Simulation summary

PET-OMat-S (machine-learned potential) predicts that B2 C2 Cd3 Ge3 (P-6m2) (remark: without LO-TO splitting) has a highest phonon wavenumber at q = 0 (without LO–TO splitting) of 637 cm^-1.

rev-vdW-DF2 predicts that SnS (stannous sulfide) (P63mc) (remark: without LO-TO splitting) has a highest phonon wavenumber at q = 0 (without LO–TO splitting) of 260 cm^-1.

PET-OMat-S (machine-learned potential) predicts that Hg2AsBr (R3m) (remark: without LO-TO splitting) has a highest phonon wavenumber at q = 0 (without LO–TO splitting) of 186 cm^-1.

AM05 gives Ge2SnTiO6 (P4/mmm) (remark: without LO-TO splitting) a highest phonon wavenumber at q = 0 (without LO–TO splitting) of 807 cm^-1.

DFT-PBE gives Al1 La2 O6 Y1 (P4/mmm) (remark: without LO-TO splitting) a highest phonon wavenumber at q = 0 (without LO–TO splitting) of 809 cm^-1.

DFT-PBE gives a sheet of PtSe2 (+1% biaxial strain in its plane) (remark: without LO-TO splitting) a highest phonon wavenumber at q = 0 (without LO–TO splitting) of 222 cm^-1.

SevenNet-0 (machine-learned potential) gives O4 Ru1 Ta1 (P21/c) (remark: without LO-TO splitting) a highest phonon wavenumber at q = 0 (without LO–TO splitting) of 690 cm^-1.

DFT-r2SCAN gives Au2 Ti1 (I4/mmm) (+1.6% equibiaxial strain in (001)) (remark: without LO-TO splitting) a highest phonon wavenumber at q = 0 (without LO–TO splitting) of 222 cm^-1.